Simulation summary

Crystal, Space group, Case, Method, Remark, Electron work function [eV]
hexagonal Bi₂Sr₆Zn, "P6̄2m, No. 189", "(101̄0) slab, thickness t = 22.9 Å", BEEF-vdW, -, 2.76
monoclinic HfS₄Sb, "C2/m, No. 12", "nanosheet, 1L nanosheet", r²SCAN+rVV10, doubtful, 5.93